According to r2SCAN+D3(BJ)-ATM, a bismuth substitutional on antimony (Bi(Sb)) in ZrYSb in I4/mmm (1 out of 10) has a N(E) within ~0.4 eV of EF of 0.895 states/eV per atom.